Calculated properties

| compound | space group | case | experiment | theory | result |
|---|---|---|---|---|---|
| GeTe | - | 2D sheet | - | DFT-PBE | lattice parameter a 4.227 Å; unit cell dimension b 4.366 Å; ⟨dNN⟩ 2.741 Å; thickness d from the bottommost to the topmost atom 3.055 Å; mean Te–neighbor distance (3 nearest neighbors) 2.829 Å |
| Al5GaN6 | P31m | substitutional Zn impurity at the Al site (site 2 of 2), 6.67% Zn | - | DFT (LDA) | lattice parameter a 5.377 Å; c-axis lattice parameter 5.017 Å; avg. dopant–NN distance (4 neighbors) 1.976 Å; relative change in mean atomic volume 0.702 % |
| Ti2NbAl9 | C2/m | Sn substituting for Al (site 1 of 4), 1 in 18 | - | DFT-r2SCAN | lattice parameter a 13.89 Å; unit cell dimension b 5.435 Å; c-axis lattice parameter 5.102 Å; avg. dopant–NN distance (12 neighbors) 2.879 Å; relative change in mean atomic volume 1.896 % |
| HfTi3Si4 | Pm | Sc substituting for Hf, 1 in 4 | - | DFT-PBEsol | lattice parameter a 5.038 Å; unit cell dimension b 3.646 Å; c-axis lattice parameter 6.583 Å; avg. dopant–NN distance (7 neighbors) 2.675 Å; relative change in mean atomic volume 0.176 % |
| Ge3Si5 | Pm | substitutional B impurity at the Si site (site 4 of 5), 1 in 20 | - | DFT-PBEsol | lattice parameter a 6.690 Å; unit cell dimension b 3.859 Å; c-axis lattice parameter 6.727 Å; avg. dopant–NN distance (4 neighbors) 2.083 Å; relative change in mean atomic volume -2.970 % |
| In4AlP2As3 | R3m | - | - | DFT-PBE | lattice parameter a 4.241 Å; c-axis lattice parameter 52.12 Å |
| MgZn4O5 | R3m | substitutional Ga impurity at the Zn site (site 4 of 4), 8.33% Ga | - | DFT-PBE | lattice parameter a 3.276 Å; c-axis lattice parameter 39.97 Å; avg. dopant–NN distance (4 neighbors) 1.909 Å; relative change in mean atomic volume 0.753 % |
| InGaAl2N4 | Pm | - | - | DFT-r2SCAN | lattice parameter a 5.259 Å; unit cell dimension b 3.220 Å; c-axis lattice parameter 5.615 Å |
| W4Se5Te3 | Pm | - | - | rVV10 | lattice parameter a 5.940 Å; unit cell dimension b 3.442 Å; c-axis lattice parameter 13.73 Å |
| Ga2TeSe | P3m1 | - | - | PBE+D3(BJ) | lattice parameter a 3.939 Å; c-axis lattice parameter 16.14 Å; ρ 5.299 g/cm³; ⟨dNN⟩ 2.513 Å; average layer-to-layer distance 8.069 Å |
| BiSb5Se3Te6 | P1 | substitutional Cd impurity at the Sb site (site 5 of 5), 1 in 10 | - | r²SCAN+rVV10 | lattice parameter a 4.203 Å; unit cell dimension b 11.11 Å; c-axis lattice parameter 11.23 Å; avg. dopant–NN distance (6 neighbors) 2.951 Å; relative change in mean atomic volume -1.434 % |
| GeSi3O8 | Cmmm | - | - | DFT-r2SCAN | lattice parameter a 5.972 Å; unit cell dimension b 6.018 Å; c-axis lattice parameter 5.455 Å |
| hexagonal NbSi2 | - | substitutional vanadium impurity at the Nb site, 16.7% V | - | DFT-PBEsol | lattice parameter a 4.730 Å; c-axis lattice parameter 6.536 Å; avg. dopant–NN distance (10 neighbors) 2.648 Å; relative change in mean atomic volume -2.018 % |
| TiIrO4 | Cmmm | substitutional In impurity at the Ir site, 1 in 4 | - | DFT-PBEsol | lattice parameter a 6.489 Å; unit cell dimension b 6.516 Å; c-axis lattice parameter 3.072 Å; avg. dopant–NN distance (6 neighbors) 2.120 Å; relative change in mean atomic volume 2.342 % |
| CdSnP2 | R3m | substitutional Ag impurity at the Cd site, 1 in 7 | - | DFT-PBEsol | lattice parameter a 4.135 Å; c-axis lattice parameter 20.27 Å; avg. dopant–NN distance (4 neighbors) 2.414 Å; relative change in mean atomic volume -1.190 % |
| HfZr2TiSi4 | Pm | substitutional Sc impurity at the Zr site (site 1 of 2), 1 in 8 | - | DFT-r2SCAN | lattice parameter a 5.227 Å; unit cell dimension b 3.742 Å; c-axis lattice parameter 6.870 Å; avg. dopant–NN distance (7 neighbors) 2.723 Å; relative change in mean atomic volume -0.010 % |
| MoW2S6 | Cm | - | - | r²SCAN+D3(BJ) | lattice parameter a 5.494 Å; unit cell dimension b 9.517 Å; c-axis lattice parameter 6.432 Å; ρ 6.758 g/cm³; ⟨dNN⟩ 2.402 Å; conventional unit cell angle β 106.5 deg |
| o-ZrRuP | - | substitutional As impurity at the P site, 1 in 8 | - | DFT-PBEsol | lattice parameter a 6.416 Å; unit cell dimension b 3.870 Å; c-axis lattice parameter 7.308 Å; avg. dopant–NN distance (9 neighbors) 2.648 Å; relative change in mean atomic volume 1.036 % |
| WMoO6 | Pm | V substituting for W, 1 in 4 | - | rev-vdW-DF2 | lattice parameter a 3.801 Å; unit cell dimension b 3.727 Å; c-axis lattice parameter 7.350 Å; avg. dopant–NN distance (5 neighbors) 1.848 Å; relative change in mean atomic volume -0.583 % |
| InGa3Se4 | P3m1 | under -1% of biaxial strain in the (0001) plane | - | PBE+D3(BJ) | lattice parameter a 3.795 Å; c-axis lattice parameter 16.16 Å |
| MoCoSi | F-43m | substitutional Ru impurity at the Co site, 25% Ru | - | DFT-PBEsol | lattice parameter a 5.557 Å; avg. dopant–NN distance (8 neighbors) 2.471 Å; relative change in mean atomic volume 3.705 % |
| CaIn2Si2 | P2 | substitutional As impurity at the Si site (5-fold site), 1 in 12 | - | DFT-PBEsol | lattice parameter a 4.430 Å; unit cell dimension b 7.101 Å; c-axis lattice parameter 4.353 Å; avg. dopant–NN distance (5 neighbors) 2.781 Å; relative change in mean atomic volume 0.967 % |
| K2CdSiSe4 | I-4 | - | - | DFT-PBE | lattice parameter a 7.540 Å; c-axis lattice parameter 8.773 Å |
| TiNi3-type ThPd3 | P63/mmc | - | a = 5.856, c = 9.826 Å (TiNi3 type) | DFT-r2SCAN | lattice parameter a 5.877 Å; c-axis lattice parameter 9.901 Å; ρ 12.36 g/cm³; ⟨dNN⟩ 2.888 Å; mean Th–neighbor distance (12 nearest neighbors) 2.981 Å |
| Zn4SnSiO8 | F-43m | - | - | DFT-PBE | lattice parameter a 8.521 Å |
| Cs2TiPS | P2/m | substitutional Si impurity at the P site, 1 in 5 | - | DFT-PBE | lattice parameter a 3.566 Å; unit cell dimension b 11.83 Å; c-axis lattice parameter 3.746 Å; avg. dopant–NN distance (4 neighbors) 2.657 Å; relative change in mean atomic volume 0.558 % |
| InGaSSe | Cm | - | - | PBE+D3(BJ) | lattice parameter a 11.06 Å; unit cell dimension b 3.881 Å; c-axis lattice parameter 4.603 Å |
| TiCoSi | P-62m | substitutional Ge impurity at the Si site (next to 3 Co and 6 Ti), 11.1% Ge | - | DFT-PBE | lattice parameter a 6.045 Å; c-axis lattice parameter 3.711 Å; avg. dopant–NN distance (9 neighbors) 2.535 Å; relative change in mean atomic volume 0.639 % |
| Ti2SiGe | Pmmm | substitutional Al impurity at the Si site, 25% Al | - | DFT-PBE | lattice parameter a 3.749 Å; unit cell dimension b 3.818 Å; c-axis lattice parameter 4.344 Å; avg. dopant–NN distance (12 neighbors) 2.810 Å; relative change in mean atomic volume 0.601 % |
| In3Al3SbP2As3 | P31m | substitutional Ga impurity at the Al site, 1 in 9 | - | DFT-PBEsol | lattice parameter a 7.178 Å; c-axis lattice parameter 6.824 Å; avg. dopant–NN distance (4 neighbors) 2.495 Å; relative change in mean atomic volume -0.036 % |
| TiSiC2 | P3m1 | - | - | DFT-PBE | lattice parameter a 3.249 Å; c-axis lattice parameter 5.158 Å |
| HfCrFe2 | P4/mmm | substitutional Zr impurity at the Hf site, 25% Zr | - | DFT-PBEsol | lattice parameter a 2.802 Å; c-axis lattice parameter 6.479 Å; avg. dopant–NN distance (12 neighbors) 2.787 Å; relative change in mean atomic volume 0.385 % |